| Crystal | Space group | Functional | Rigidity modulus [GPa] | Young's modulus E [GPa] | Poisson's ratio σ | Volumetric mass density [g cm⁻³] | Bulk modulus [GPa] | Universal anisotropy factor AU |
|---|---|---|---|---|---|---|---|---|
| C22H27CoO6Ti | P1 | r2SCAN+rVV10 | 5.0 | 13.1 | 0.31 | 1.53 | 11.2 | 2.2 |
| Y6Ru5Cu | Cmmm | r²SCAN | 46.3 | 122 | 0.32 | 7.75 | 111 | 0.21 |